DFT results

Within LDA, Cu3In2FeS6 in C2 (remark: not the ground state; doubtful: it includes the strain energy of another functional's geometry) is found to have a CuInS2–CuFeS2 mixing energy (P-4m2 endmembers as reference) of 34.24 meV atom⁻¹.